Within DFT (r2SCAN), tetragonal intermetallic FeCo3Ni4 (space group I4/mmm, #139) is found to have a minimum directional plasma frequency of 6.77 eV, a largest principal plasma frequency of 6.97 eV, an unscreened plasma frequency along a of 6.77 eV, an unscreened plasma frequency along b of 6.77 eV, an unscreened plasma frequency along c of 6.97 eV and a square root of the Fermi-surface average of v_F² of 6.49 10⁵ m/s. Within DFT (r2SCAN), rhombohedral intermetallic Dy2Ni9Ga8 (space group R-3m, #166) is found to have a minimum directional plasma frequency of 2.17 eV, a largest principal plasma frequency of 4.31 eV, an unscreened plasma frequency along a of 2.17 eV, an unscreened plasma frequency along b of 2.17 eV, an unscreened plasma frequency along c of 4.31 eV and a square root of the Fermi-surface average of v_F² of 3.10 10⁵ m/s. Within DFT (r2SCAN), cubic intermetallic FeIr (space group Pm-3m, #221) is found to have a minimum directional plasma frequency of 2.11 eV, a largest principal plasma frequency of 2.11 eV, an unscreened plasma frequency along a of 2.11 eV, an unscreened plasma frequency along b of 2.11 eV, an unscreened plasma frequency along c of 2.11 eV and a square root of the Fermi-surface average of v_F² of 3.05 10⁵ m/s.